Calculated properties

* In3GaS4Te2 (space group Cm), at 4.5 GPa: DFT-r2SCAN longest Te–X distance (X = first-shell neighbor) 2.735 angstrom, (V − V0)/V0 -13.01 %
* tantalum telluride (Ta2Te3) (space group C2/m), +1% equibiaxial strain in (001): r2SCAN+D3(BJ) longest Te–X distance (X = first-shell neighbor) 2.897 angstrom, ε⊥ (normal to the (001) plane) -0.218 %
* Cd5Hg2STe6 (space group Cm), +2.4% equibiaxial strain in (001): DFT-HSE06 longest Te–X distance (X = first-shell neighbor) 2.913 angstrom, ε⊥ (normal to the (001) plane) -2.743 %
* Zr2TaS5Te (space group Cm), +0.5% equibiaxial strain in (001): r2SCAN+D3(BJ) longest Te–X distance (X = first-shell neighbor) 2.899 angstrom, ε⊥ (normal to the (001) plane) -0.287 %
* ordered RbCuS0.5Te0.5 (space group Amm2), uniaxial strain ∥ [010]: +3%: DFT-HSE06 longest Te–X distance (X = first-shell neighbor) 2.454 angstrom
* Sn3Mg2Se2Te3 (space group Immm), +1.5% biaxial strain in the (001) plane: DFT-HSE06 longest Te–X distance (X = first-shell neighbor) 3.179 angstrom, ε⊥ (normal to the (001) plane) -0.896 %
* ordered Mg0.25Hg0.5Zn0.25Te (space group Pmm2), uniaxial strain ∥ [001]: -2%: DFT-HSE06 longest Te–X distance (X = first-shell neighbor) 2.838 angstrom, average lateral strain 0.775 %
* ordered Ge0.6Sn0.4Se0.2Te0.8 (space group Imm2): DFT-HSE06 longest Te–X distance (X = first-shell neighbor) 3.419 angstrom